Calculated properties

Compound & Space group & System & Functional & Result \\
\hline
monoclinic YPO4 & P2_1/c & at a temperature of 600 K & r2SCAN & cubic anharmonicity of the forces at classical thermal amplitudes as a percentage of the harmonic term 18; percentage share of four-phonon interactions in the scattering of heat-conducting phonons 18; 100 × κ_C/(κ_P + κ_C) 29 \\
tetragonal Fe5B3 & I4/mcm & - & r2SCAN & phonon free energy at 50 K 65 meV/atom; phonon free energy at 100 K 64 meV/atom; phonon free energy at 200 K 57 meV/atom; phonon free energy at 298 K 42 meV/atom; phonon free energy at 600 K -39 meV/atom; phonon free energy at 1000 K -203 meV/atom \\